Calculated properties

| Crystal | Symmetry | Case | Method | Calculated VBM–CBM gap [eV] | experiment |
|---|---|---|---|---|---|
| Zr2AlN(11-20) | R-3m, No. 166 | 9.6 Å film | optPBE-vdW | 0.00 | - |
| LaCuIn2(100) | Cmcm, No. 63 | 9.0 Å film | HSE06 hybrid DFT | 0.00 | - |
| AgAlO2 | Pna21 | (100) surface, 8.0 Å film | GW (G0W0 from PBEsol) | 2.89 | bulk AgAlO2 (orthorhombic β, Pna21): band gap 2.95 eV |
| HfMo2O8 | C2/m, No. 12 | - | optB88-vdW | 2.99 | - |
| Sc2AlN3 | C2/m, No. 12 | - | HSE06 hybrid DFT | 1.51 | - |
| YbAgIn2 | Cmcm | - | HSE06 hybrid DFT | 0.00 | - |
| La3CuO6 | - | (110) film, about 10 Å thick (on the ordered crystal's own axes), with Se for the outermost O | WC | 0.40 | - |
| PtPd2Ge4(10-11) | R-3m, No. 166 | 13.5 Å film | r2SCAN meta-GGA | 0.00 | - |